DFT-r2SCAN predicts that Pr3Sn5 [Cmcm] (remark: 4f moments left out) has a net magnetization of 0.00 μB/atom.
DFT-r2SCAN predicts that Co2Be3 [Cmcm] has a net magnetization of 0.00 μB/atom.
r2SCAN+rVV10 gives Mg<sub>2</sub>Cd<sub>2</sub>TeSe<sub>3</sub> [P-4m2, No. 115] a net magnetization of 0.00 μB/atom.
DFT-r2SCAN predicts that Fe4Ni [Fmmm] has a net magnetization of 2.29 μB/atom. Measurements on Fe0.8Ni0.2 (alloy) find a saturation moment per atom of 2.22 μB.
r2SCAN+rVV10 predicts that Hf<sub>2</sub>MoCr<sub>3</sub> [R-3m, No. 166] has a net magnetization of 0.00 μB/atom.
r2SCAN+U gives BaCoTeO6 [P312] a net magnetization of 0.00 μB/atom.
DFT-r2SCAN predicts that LiY<sub>2</sub>Ti<sub>2</sub>O<sub>5</sub>S<sub>2</sub> [Immm, No. 71] (remark: the magnetic order is undecided) has a net magnetization of 0.07 μB/atom.
r2SCAN+rVV10 predicts that Ca<sub>2</sub>CuN<sub>2</sub> [I4/mmm, No. 139] (remark: the magnetic order is undecided) has a net magnetization of 0.19 μB/atom.
DFT-r2SCAN gives Ni(BF<sub>4</sub>)F [C2/c, No. 15] a net magnetization of 0.00 μB/atom.
r2SCAN+U predicts that MnAlSiO<sub>5</sub> [Pnnm, No. 58] has a net magnetization of 0.00 μB/atom.
DFT-r2SCAN predicts that KTb<sub>2</sub>CuSe<sub>4</sub> [Cmcm, No. 63] (remark: 4f moments left out) has a net magnetization of 0.00 μB/atom.
DFT-r2SCAN predicts that La3Mo2N6 [I4/mmm] has a net magnetization of 0.00 μB/atom.